First-principles data

Crystal, Space group, System, Functional, Remark, Calculated band gap narrowing [eV], Valence band edge relative to the perfect crystal's [eV], Conduction band edge relative to the perfect crystal's [eV]
CdSe, F-43m, "coherent twin boundary on (111), a rotation twin, repeated every 36 Å", r²SCAN, not checked against measurements; a shift away from the gap comes only from the repetition, -0.005, 0.001, 0.006